compound & symmetry & case & theory & remark & result \\
\hline
amorphous In-Ga-Zn oxide (In:Ga:Zn = 10:1:1) & - & O atom (bonded to 3 In; 2.53 Å from the defect) at interstitial H (charge -1; as H on metal; nearest metals In at 1.7 Å, In at 2.0 Å, In at 3.1 Å, In at 3.5 Å and Ga at 3.7 Å) & HSE06 on r²SCAN geometries & such values missed their lab check; a learned potential made the glass; usually not the lowest form at this charge & ¹⁷O quadrupole coupling constant (C_Q) 3.74 MHz \\
alpha-quartz SiO2 & P3221 & Hf on Si's site next to N on O's site, charge +1, spin 1, about C1 symmetry & DD-PBE0 on HSE06 geometries & - & total hafnium spin population -0.02 electrons; total nitrogen spin population 1.88 electrons; total oxygen spin population 0.13 electrons; total silicon spin population 0.01 electrons \\
(10-10) face of β-Si$_3$N$_4$ (4.5 NH$_2$ + 4.5 NH per nm²) after adsorption of 1.5 HF per nm² & - & reaction HF(g) → HF(surface, split or whole), simulation cell with a 1.32 nm² cross-section parallel to the surface & r²SCAN+rVV10 & not checked against measurements & average ΔE of reaction over the coverage range from zero to the present coverage -1.61 eV; coverage-averaged reaction energy, 0.8 nm⁻² → this coverage -1.64 eV \\
reaction Ni(CH2CHCH2)Cp(g) + 3/2 Si2H6(g) → NiSi2(s) + CpH(g) + SiH3CH2CHCH2(g) + 5/2 H2(g) & - & - & optB88-vdW//rev-vdW-DF2 & this method missed its lab check, putting depositions too far uphill & electronic contribution to the reaction energy -2.13 eV; ΔG at 200 °C with each gas at 1 bar -3.18 eV; ΔG at 300 °C with each gas at 1 bar -3.39 eV; ΔG at 400 °C with each gas at 1 bar -3.60 eV \\
MoSe$_2$ (2H polytype, P63/mmc) containing 6.7×10²⁰ Sb atoms per cm³ on 2.08% of its Se lattice sites & - & bulk layered compound, periodic impurities in the neutral charge state, lattice vectors from r2SCAN+rVV10 before doping, SOC off & r²SCAN on r²SCAN+rVV10 geometries & the same calculation in HSE06 missed its lab check; the mass is rough, as the band is strongly mixed; the sampled k-points may miss some valleys & m*$_{opt}$ (holes) 1.13 mₑ; unscreened plasma frequency 0.908 eV \\
initially bare Co(0001), after adsorbing 4.8 H per nm² & - & 0.63 nm² cell & r²SCAN+rVV10 & from a provisional projection & initial-state average ICOHP of the back bonds to Co left unbroken, for surface Co that gains 1 added H neighbours -1.26 eV; mean ICOHP of the intact Co–Co back bonds after modification, for surface Co bonded to 1 added H -1.19 eV \\
In adsorbed on free-standing monolayer 1T-ZrS$_2$ & - & - & r²SCAN+rVV10 with spin–orbit coupling & such values missed their lab check & ε(2+/+) − E$_v$ -0.47 eV; E$_c$ − ε(2+/+) 1.97 eV; ε(+2/+1) − E$_{vac}$ -7.23 eV \\
HfF$_3$* → HfF$_2$* + F* on Si-terminated HfSi(210) (b < c < a) & - & - & harmonic transition-state theory on optB88-vdW//rev-vdW-DF2 & the same calculation in rev-vdW-DF2 missed its lab check on barriers & log10 of the forward rate constant in s⁻¹ at 200 °C 0.6; log10 of the forward rate constant in s⁻¹ at 300 °C 2.7; log10 of the forward rate constant in s⁻¹ at 400 °C 4.2; lg(k$_{rev}$/s⁻¹) at 300 °C, site-normalised, unit coverages 9.1 \\
(10-14) MgCl$_2$ surface & - & reaction Mg(acnac)* + Cl* + Hacnac(g) → Mg(acnac)2* + HCl(g) (acnac = 4-iminopent-2-en-2-olate) at a top Mg atom (originally bonded to 5 Cl), simulation cell with a 1.56 nm² cross-section parallel to the surface & RPBE//r²SCAN+rVV10 & not checked against measurements & reaction energy of the ligand uptake step 1.01 eV \\
ordered Mg$_{0.5}$Zn$_{0.5}$O & Pmc2$_1$, #26 & zinc-site niobium, chemically ordered alloy & r²SCAN with HSE06 band edges & a further charge may be stable & most positive thermodynamically stable charge state 3 e; lowest thermodynamically stable charge state 0.00 e \\
zincite (ZnO) & - & fluorine-silver pair (F$_{\mathrm{O}}$–Ag$_{\mathrm{Zn}}$), charge +1, spin 1/2, about Cs symmetry, nucleus: O with 3 Zn at 1.94 to 1.99 Å and 1 Ag at 2.05 Å, 2.05 Å from the atom with the most spin, mean of 2 alike & r²SCAN on HSE06 geometries & - & quadrupolar coupling constant χ of oxygen-17 -1.90 MHz; net unpaired spin inside the atomic Voronoi polyhedron 0.136 electrons \\
clean rutile SnO$_2$(110) & - & ordered monolayer of the carboxylic acid C3H6O2 (R-COOH → RCOO* + H*, R = ethyl, H* on a surface anion), areal density 2.33 nm⁻², 1-molecule supercell & BEEF-vdW on rev-vdW-DF2 geometries & this kind of calculation missed its lab check; sensitive to the slab's thickness; such changes were mostly too negative & surface-dipole contribution to the work function change on coating (vacuum-level step, no band bending) -2.09 eV \\
Ag in place of one Mo atom 3.0 Å below the Mo(100) surface & - & - & r²SCAN+rVV10 on rescaled rev-vdW-DF2 geometries & the same calculation in rev-vdW-DF2 missed its lab check on pure metals & Ag_Mo defect formation energy with chemical potentials from solid Ag and solid Mo 2.10 eV; segregation energy E$_{seg}$ with respect to the same type of site at a depth of 4.6 Å (negative if this site is favoured) -0.07 eV \\
W & Im-3m & randomly placed Ni atoms on W sites, 12.0 per 100 lattice sites & DFT-PBEsol & - & g(E$_F$), electronic density of states per atom at the Fermi level 0.69 states/(eV atom) \\
zinc-blende GaAs & F-43m & Pt on Ga's site, charge 0, spin 3/2, about Td symmetry, nucleus: As with 4 Ga at 2.45 to 2.46 Å, 6.18 Å from the atom with the most spin, mean of 12 alike & hybrid DFT (HSE06) & the ground state is unsure; the isotropic part lacks core polarization; in a test radical the isotropic part was over 25% off the all-electron value & smallest-magnitude principal value of the ⁷⁵As hyperfine tensor 10.5 MHz; ⁷⁵As A-tensor principal value (second largest in magnitude) 10.8 MHz; largest-magnitude principal value of the ⁷⁵As hyperfine tensor 21.8 MHz \\
gaseous TiCl3(OiPr) & - & name: trichloro(isopropoxo)titanium & binary-encounter-Bethe (BEB) theory on G0W0 levels//ωB97X-D3(BJ) & not checked against measurements & total cross section for ionization by electron impact at 12 eV 0.196 Å²; total cross section for ionization by electron impact at 15 eV 2.77 Å²; total cross section for ionization by electron impact at 20 eV 8.26 Å²; total cross section for ionization by electron impact at 30 eV 15.9 Å²; total cross section for ionization by electron impact at 50 eV 22.1 Å²; total cross section for ionization by electron impact at 70 eV 23.5 Å² \\
the reaction CH2CHCH* → C2H2* + CH2* on Al-terminated Ni2Al3(10-11) & - & - & optB88-vdW//rev-vdW-DF2 & the same calculation in rev-vdW-DF2 missed its lab check & forward barrier E$_a$,fwd, referenced to the adsorbed reactant 1.12 eV \\
amorphous InGaZnO$_4$ with 6.9 OH groups/nm² & - & Hf atom (in C6H16HfN2; bonded to 2 N, and to 3 O of the surface) of the adsorbed product of the step O-H* + O-Hf(NEtMe)3* → (O)2Hf(NEtMe)2* + HNEtMe (earlier: Hf(NEtMe)4 binds at O-H and loses NEtMe as HNEtMe), coverage 0.86 × 10¹⁴ cm⁻² & r²SCAN+rVV10 & one small patch, and a learned potential made the glass; the surface is metastable, as it has a lower form; the product may have lower forms & Hf-N bond length (min) 2.03 Å; longest Hf–N bond 2.35 Å; minimum Hf–O bond distance to the substrate 1.88 Å; distance from Hf to the farthest surface O atom bonded to it 2.27 Å; Δz above the uppermost heavy atom of the adsorbate-free surface 0.5 Å \\
the reaction Rh(cod)(Cp)* + O* → Rh(cod)* + cyclo[CH(O)CHCHCHCH]* on Rh(211) precovered with 7.9 O per nm² & - & 1.78 nm² cell, cod: 1,5-cyclooctadiene & harmonic transition-state theory on r²SCAN+rVV10//rev-vdW-DF2 & the same calculation in rev-vdW-DF2 missed its lab check on clean surfaces' barriers; the surface itself rearranges; the layer rearranges into a higher form than its reference, and a lower one may exist; an adsorbate's ring lies on the surface, and has nearly left its metal; the barrier may be too high, as the path starts above the reactants' lowest state; the barrier may be too low, as DFT didn't follow the whole path; DFT didn't follow the whole path; the slab's lower magnetic state isn't used; may be too fast, as any rise to the separated fragments isn't counted & log10(k$_f$/s⁻¹) at 200 °C, per site at unit coverages -7.5; log10(k$_f$/s⁻¹) at 300 °C, per site at unit coverages -3.7; log10(k$_f$/s⁻¹) at 400 °C, per site at unit coverages -1.1 \\
zircon-type HfSiO$_4$ & - & fluorine-boron pair (F$_{\mathrm{O}}$–B$_{\mathrm{Si}}$), charge-state-specific ground-state geometry & DD-r²SCAN & the pair may not be bound; not checked against measurements & min eig(P$_{ij}$), elastic dipole tensor, q = -2, E$_F$ − E$_{VBM}$ = 0 (positive for expansion) -2.9 eV; elastic dipole tensor, middle principal component, q = -2, E$_F$ at VBM, positive if the defect expands the lattice 0.4 eV; highest principal component of the elastic dipole tensor, P$_{max}$ (charge state -2, Fermi level at the valence band maximum, positive for expansion of the host) 7.3 eV \\
reaction of the HF$_2$⁻ anion with Zr(OH)$_3$–OZr(OH)$_3$ (model compound for ZrO$_2$) that cleaves the Zr–O linkage in water & - & 6 additional explicit waters, etchant concentration 1 mol/L, via initial coordination of the entering group to the metal & r²SCAN-D4/SMD//B3LYP-D4 & this method missed its lab check; the change with temperature is unreliable; the metal has fewer neighbors than in many solids, so may react far more easily than its film; the metal may hold too few waters; ωB97M-V's barriers on metals are below measured ones; forms with a further bridge, which can be much lower, were left out & log10 of the Eyring rate constant per bond (s⁻¹) at 80 °C and 1 M etchant 5.1 \\
amorphous multicomponent oxide with In, Ga and Zn cations in a mole ratio of 3:2:1 & - & O atom (bonded to 2 In, 1 Ga and 1 Zn; 2.47 Å from the defect) at interstitial H (charge +1; as a hydroxyl; nearest metals Ga at 2.4 Å, Ga at 2.6 Å, Ga at 2.6 Å, In at 2.6 Å and In at 2.9 Å) & HSE06 on r²SCAN geometries & such values missed their lab check; a learned potential made the glass & ¹⁷O quadrupole coupling constant (C_Q) 2.93 MHz \\
bare InP(110) & - & surface In atom (bonded to 2 P, and to N of the adsorbate; 0.7 Å below the adsorbate-free surface's top heavy atom) beside reacted NF3 (split into N (on In and P), 2 × F (on P) and F (on In)), coverage 0.68 per nm² & r²SCAN+rVV10 & other products may be lower & In-P bond distance 2.52 Å; distance from surface In to the bonded N atom of the adsorbate 2.24 Å \\
interstitial H near the SiO$_2$/Si(110) interface & - & 4.4 Å from interface 1 in a-SiO$_2$, bonded to 1 O for q = +1 and to 1 Si for q = -1 & hybrid DFT (HSE06) & one site in one model; its depth differs with its charge & integrated spin density in charge state +1 0.00 μB; shortest bond length of the H atom, to O, charge state +1 1.054 Å; atomic charge of H in the intrinsic atomic orbital basis, charge state +1 0.40 e \\